{"compound": "Fe2Li6CuAg", "space_group": "Cm, no. 8", "method": "DFT (PBEsol)", "volume per atom [A^3/atom]": 14.1}